DFT results

At the r2SCAN+rVV10 level, a Se atom (bonded to 2 C) of gaseous diethylselenium (SeEt2) (isolated molecule) shows a bond distance R(Se–C) of 1.96 Å.